First-principles data

Formula	Symmetry	Case	Functional	Remark	Result
O vacancy with added F near the amorphous SiO2/amorphous InGaZnO4 interface	-	at a depth of 2.2 Å in amorphous InGaZnO4 from interface 2	HISS	one site in one model; the defect moves or rebonds away from this site; an unsure charge correction; a lower structure may be missing; not checked against measurements	binding energy (positive if bound) relative to a free F atom (Fermi level at the VBM of amorphous InGaZnO4) 1.67 eV; binding energy (positive if bound) relative to a free F atom (Fermi level at mid-gap of amorphous InGaZnO4) 3.45 eV
BN	F-43m	carbon atom occupying a boron lattice site (CB), charge state -1, off-center C, free-carrier scattering neglected, defect concentration 1×10²⁰ cm⁻³	HSE06 (partly with r²SCAN force constants) + T-matrix and Boltzmann transport	the same calculation in r2SCAN missed its lab check on dopants that give free carriers	mean phonon-defect scattering rate from the mass change alone (3 THz) 0.00020 ns⁻¹; mean phonon-defect scattering rate from the mass change alone (4 THz) 0.00064 ns⁻¹; mean phonon-defect scattering rate from the mass change alone (6 THz) 0.0035 ns⁻¹; mean phonon-defect scattering rate from the mass change alone (8 THz) 0.012 ns⁻¹; mean phonon-defect scattering rate from the mass change alone (12 THz) 0.085 ns⁻¹; mean phonon-defect scattering rate from the mass change alone (16 THz) 0.45 ns⁻¹
Si(111):H with one H per top Si	-	etch step (*Si)SiI3 + I(g) → *Si• + SiI4(g) (I• breaking the last Si-Si back bond), in-plane supercell area: 1.15 nm2	rev-vdW-DF2//r²SCAN+rVV10	not checked against measurements; its electronic state is in doubt	desorption energy of the gaseous product 0.48 eV
4H-CSi	-	nitrogen-phosphorus pair (NC–PC), 4H polytype, charge +1, spin 1/2, on the hexagonal site of C and the hexagonal site of C, about C1 symmetry, nucleus: Si with 4 C at 1.87 to 1.89 Å, 2.76 Å from the atom with the most spin	HSE06	sensitive to the k-mesh; the isotropic part lacks core polarization	isotropic ²⁹Si hyperfine coupling a -28.3 MHz; axial ²⁹Si hyperfine coupling b (A∥ = a + 2b) -1.10 MHz
Ag2Sr	Imma	r²SCAN geometry, a < b < c setting	HSE06 + Boltzmann transport with a constant relaxation time	the same calculation in r2SCAN missed its lab check on Hall coefficients for a constant mean free path	ordinary weak-field Hall coefficient at 295 K (negative if electron-like) (field along a) -4.72 ×10⁻¹⁰ m³/C; ordinary weak-field Hall coefficient at 295 K (negative if electron-like) (field along b) -2.68 ×10⁻¹⁰ m³/C; ordinary weak-field Hall coefficient at 295 K (negative if electron-like) (field along c) -1.69 ×10⁻¹⁰ m³/C; ordinary weak-field Hall coefficient at 295 K (negative if electron-like) (averaged over directions) -3.03 ×10⁻¹⁰ m³/C
amorphous Si3N4 film surface with NH2 and NH site densities of 4.3 and 4.3 nm⁻², respectively	-	reaction BuNH2 → C4H10N* + H* (by N-H scission, opening one of the surface's Si-N bonds; BuNH2 = butylamine), supercell area 1.16 nm², p_gas = 10 Pa	transition-state theory on HSE06-D3(BJ)//r²SCAN+rVV10	r2SCAN+rVV10 missed its lab check on sticking probabilities; its edge-sharing tetrahedra may be unusually reactive; one patch of a glass that a learned potential made; the product can fall back, so it assumes a further step that takes 1 s; the slab has a lower form; with estimated vibrations	log10 of the net rate per site in s⁻¹, ignoring competing reactions (150 °C) -10.4; log10 of the net rate per site in s⁻¹, ignoring competing reactions (250 °C) -9.5; log10 of the net rate per site in s⁻¹, ignoring competing reactions (350 °C) -10.3; log10 of the net rate per site in s⁻¹, ignoring competing reactions (450 °C) -10.8
monoclinic HfO2	P21/c	Li on Hf's site	DD-RSH-CAM	-	distance from the Li atom to its nearest neighbour, O (charge +1) 1.89 Å; displacement of the Li atom from the lattice site (charge +1) 0.79 Å; distance from the Li atom to its nearest neighbour, O (charge 0) 1.89 Å; displacement of the Li atom from the lattice site (charge 0) 0.59 Å; distance from the Li atom to its nearest neighbour, O (charge -1) 1.92 Å; displacement of the Li atom from the lattice site (charge -1) 0.37 Å
Cu–Sr pair (neutral atoms, isolated)	-	lowest-energy state found, zero impact parameter, as a function of c.m. collision energy	scalar-relativistic r²SCAN	not checked against measurements	distance of closest approach (at 1000 eV) 0.599 Å; distance of closest approach (at 3000 eV) 0.4168 Å
a free-standing (10-10) film of 8 cation layers cut from α (corundum, R-3c) Al2O3	-	indexed on a 4.8 × 4.8 × 13.0 Å cell, 2×1 cell, bare, doped with 2 Mg for Al and 1 O vacancy per 123 Å² cell, dopants in the outermost cation layer	PBEsol on r²SCAN+rVV10 geometries	not checked against measurements	solution energy (taking up rock-salt MgO and giving off corundum) 0.036 eV per Mg; change on doping in the vacuum-level step (face near the dopants minus far face) -0.77 eV
amorphous WO3, OH coverage 4.1 nm⁻² (native WOx model)	-	tetrakis(ethylmethylamido)hafnium adsorbed, 1.46 nm² periodic slab model	optB88-vdW//r²SCAN+rVV10	not checked against measurements; one patch of a glass that a learned potential made	molecular adsorption energy (negative if bound) -2.05 eV
CH3CH2OH(ads) → CH3CHOH(ads) + H(ads) on the Co(0001) surface	-	-	harmonic transition-state theory on optB88-vdW//rev-vdW-DF2	the same calculation in rev-vdW-DF2 missed its lab check on barriers	log10 of the forward rate constant in s⁻¹ (200 °C) 3.7; log10 of the forward rate constant in s⁻¹ (300 °C) 5.1; log10 of the forward rate constant in s⁻¹ (400 °C) 6.2; log10 of the backward rate constant in s⁻¹ (300 °C, per site at unit coverages) 7.1; log10 of the reaction probability per collision from the gas (300 °C) -5.3
the reaction cyclo[CH(SiH)CHCHCHCH]* → cyclo[CH(Si)CHCHCHCH]* + H* on Ru/Si-terminated CsCl-type RuSi(110)	-	-	optB88-vdW//rev-vdW-DF2	not checked against measurements	reaction energy (each species adsorbed separately) 0.40 eV
amorphous InGaZnO4 surface at a coverage of 6.9 OH per nm²	-	surface Ga atom (bonded to 3 O, and to N of the adsorbate; 1.2 Å below the adsorbate-free surface's top heavy atom) beside the adsorbed product of the step O-Zr(NEtMe)3* + H2O → O-Zr(NEtMe)2(OH)* + HNEtMe (earlier: Zr(NEtMe)4 binds at O-H and loses NEtMe as HNEtMe), adsorption density 0.86 nm⁻²	r²SCAN on r²SCAN+rVV10 geometries	one small patch, and a learned potential made the glass; the surface is metastable, as it has a lower form; the product may have lower forms	Bader charge of Ga (ground state) 1.81 e; Bader charge of Ga (with the core hole, counting its charge) 2.17 e
yttrium-doped bulk AlN in the graphite-like hexagonal phase (sheets held planar, 8.33% total doping on a cation basis, alternating doped and undoped sheets)	-	Al44Y4N48 cell at its equilibrium lattice parameters	HSE06 on r²SCAN+rVV10 geometries	not checked against measurements	energy relative to the wurtzite phase 247.4 meV per formula unit
clean Mo(110)	-	Mo(CO)6 adsorbed on a full inhibitor layer of benzotriazole (bound by benzotriazole → C6H5N3*; 2.0 per nm²), less one molecule per cell,, 1.54 nm² periodic slab model	transition-state theory on r²SCAN+rVV10	not checked against measurements; the adsorbed molecule has taken so much charge that it has all but reacted; with estimated vibrations	Arrhenius activation energy of molecular desorption (250 °C) 5.47 eV; log10 of the prefactor of molecular desorption in s⁻¹ (250 °C) 20.5; log10 of the rate constant of molecular desorption in s⁻¹ (150 °C) -44.7; log10 of the rate constant of molecular desorption in s⁻¹ (250 °C) -32.2; log10 of the rate constant of molecular desorption in s⁻¹ (350 °C) -23.7
gas-phase ion-pair process e⁻ + MgF(NH2) → MgF⁺ + NH2⁻ + e⁻	-	-	r²SCAN-D4//ωB97X-D3(BJ)	not checked against measurements	thermochemical threshold energy at 0 K 10.65 eV
gas-phase reaction CH3C(O)OH + cyclo[OSiH2OSiH2] → CH3C(O)OSiH2OSiH2OH	-	second reactant: a molecular model of a siloxane ring of two Si; surface modeled: silica	ωB97X-D3(BJ)	-	reaction entropy at 298 K and 1 bar -139.0 J/(mol K); zero-point contribution to the reaction enthalpy 3.6 kJ/mol
Mo(110)–amorphous SiO2–Mo(110) junction with O added at an areal density of 1.8 nm⁻²	-	O atom (bonded to 2 Si at 1.64 to 1.70 Å with an angle of 102°; 3.6 Å from the defect's centre; 3.2 Å into the amorphous SiO2 from the electrode's outer plane) at Cl on O's site (2.0 Å into the amorphous SiO2 from the electrode's outer plane) in a stack	r²SCAN ΔSCF	atoms' shifts narrowly missed their lab check; one small model of the interface; the stack has a lower, rebuilt form; includes a wider rearrangement of the stack; atoms move off their sites	core-level O 1s binding-energy shift (relative to the same atom without the defect) -1.24 eV
electron-impact ion-pair formation from gas-phase CoHCl giving CoCl⁺ and H⁻	-	-	B2GP-PLYP-D3(BJ)//ωB97X-D3(BJ)	not checked against measurements	thermochemical threshold energy at 0 K 10.81 eV
GaCl3 on an initially clean TiO2(101) surface, anatase polymorph	-	molecular adsorption, coverage 0.86 nm⁻²	r²SCAN+rVV10	not checked against measurements; counts from the monomer, though the vapour can be largely dimers	adsorption energy (negative if bound) -2.23 eV
H at an O vacancy site in amorphous In Ga oxide with In and Ga in the atomic ratio 1:2	-	+1 charge state, H coordinated by three In (1.90, 1.98, 2.45 Å) and 2.39 Å from the closest O	r²SCAN	a learned potential made the glass; this method's wavenumbers just missed their lab check	highest harmonic wavenumber of H 1449 cm-1; Bader charge of H -0.46 e
an isolated pair of neutral As and Tc atoms	-	lowest electronic state found, classical scattering by the repulsive part of the potential, As striking Tc at rest, by laboratory energy	scalar-relativistic r²SCAN	not checked against measurements	nuclear stopping cross section (at 177 eV) 384 eV Å²; nuclear stopping cross section (at 530 eV) 730 eV Å²; nuclear stopping cross section (at 1765 eV) 1310 eV Å²; nuclear stopping cross section (at 5296 eV) 2110 eV Å²
gallium zinc oxide (amorphous, 5 Ga per 1 Zn)	-	Ga atom (with a share of the trapped electrons; neighbours O at 1.90, 1.92 and 1.99 Å; nearest metal Ga at 2.48 Å; 3.2 Å from the defect) at interstitial H (charge -1; as a hydroxyl; nearest metals Ga at 2.6 Å, Zn at 2.7 Å, Ga at 3.1 Å, Ga at 3.2 Å and Ga at 3.3 Å)	r²SCAN	such values missed their lab check; a learned potential made the glass; metals trap two of the electrons, and in HSE06 such forms are almost never as stable as charge +1; includes a lasting rearrangement of the glass	quadrupole coupling C_Q of ⁷¹Ga -32.3 MHz; field-gradient asymmetry η 0.50
an N vacancy near the interface of SiO2 on Si3N4	-	0.7 Å into the amorphous Si3N4 from interface 1, at a site bonded to 3 Si, Fermi level at the VBM of amorphous Si3N4, against N2 molecules	HISS	one site in one model; the defect moves or rebonds away from this site; not checked against measurements	formation energy (charge +1) 0.99 eV
clean Ru(0001)	-	reaction Ru(chd)(CO)3 → Ru(chd)(CO)2* + CO* (Ru(chd)(CO)3 = tricarbonyl(1,3-cyclohexadiene)ruthenium) at a full inhibitor layer of aniline (bound by aniline → C6H6N* + ½ H2; 1.9 per nm²), 1.57 nm² periodic slab model	optB88-vdW//r²SCAN+rVV10	not checked against measurements	reaction energy (from the separated reactants to the adsorbed products) -3.73 eV
polar orthorhombic (Pca21) ZrO2 with Ti on 6.25% of the cation sites	-	(111) film at 0% biaxial strain, one quasi-random Zr30Ti2O64 cell, lowest unconstrained path found for polarization reversal in 32 formula units	r²SCAN+rVV10	-	volume per cation site (at the transition state) 33.76 Å³; computed band gap (at the transition state) 3.69 eV
fluorinated β-Ga2O3(010), with 2.9 terminal F and 8.7 bridging F per nm²	-	surface Ga atom (bonded to 3 O and F; 3.0 Å below the surface's top heavy atom; one of 4 alike)	r²SCAN ΔSCF on r²SCAN+rVV10 geometries	its lab check passed, but had no case like this; the surface is metastable, as it has a lower form; its calibration, in a metal, may not carry over	core-level Ga 2p3/2 binding energy (from the vacuum level, calibrated to one measured line) 1124.95 eV
a single Cr adatom on bare TiN(100)	-	-	transition-state theory on RPBE with r²SCAN+rVV10's prefactor	the same calculation in r2SCAN+rVV10 missed its lab check on barriers; the program warned about an electronic state	rate per path of hopping in the easiest direction (25 °C) 4.2e+06 s⁻¹; rate per path of hopping in the easiest direction (100 °C) 6.1e+07 s⁻¹; rate per path of hopping in the easiest direction (250 °C) 1.3e+09 s⁻¹; rate per path of hopping in the easiest direction (400 °C) 7.2e+09 s⁻¹
a-InGaZnO (In:Ga:Zn = 1:3:6)	-	Zn atom (neighbours O at 1.90, 1.92, 1.93 and 1.94 Å; nearest metal Zn at 2.89 Å; 4.36 Å from the defect) at an O vacancy holding two H (charge +1; as two H on metals; the missing O was bonded to 4 Zn; nearest metals Zn at 1.8 Å, Zn at 2.1 Å, Zn at 2.5 Å, Zn at 2.8 Å and Ga at 3.4 Å)	r²SCAN	a learned potential made the glass; the structure isn't a minimum in HSE06; this form is never the stable one in HSE06	net s spin on the atom (in its PAW sphere) -0.011 electrons; net p spin on the atom (in its PAW sphere) 0.008 electrons; net d spin on the atom (in its PAW sphere) 0.092 electrons
reaction 3 Ni(CH2CHCH2)2(g) + SiH4(g) → Ni3Si(s) + 5 CH3CHCH2(g) + CH2CCH2(g)	-	-	rev-vdW-DF2	this method missed its lab check, putting depositions too far uphill	electronic reaction energy -5.09 eV; reaction free energy with each gas at 1 bar (200 °C) -6.67 eV; reaction free energy with each gas at 1 bar (300 °C) -7.05 eV; reaction free energy with each gas at 1 bar (400 °C) -7.43 eV
gas-phase dissociative ionization e⁻ + WCl5(OiPr) → WCl4(OiPr)⁺ + Cl + 2 e⁻	-	-	B2GP-PLYP-D3(BJ)//ωB97X-D3(BJ)	not checked against measurements	thermochemical threshold energy at 0 K 10.12 eV
rutile TiO2 with 1 In for Ti and 1 interstitial H in 8 formula units	-	lowest arrangement found, stress-free, space group P1, the ideal rutile cell's axes a ≤ b	r²SCAN+rVV10	not checked against measurements	lattice constant a 4.584 Å; lattice constant b 4.708 Å; lattice constant c 3.001 Å; volume per formula unit 32.38 Å³; largest deviation of a cell angle from 90° 1.5 degrees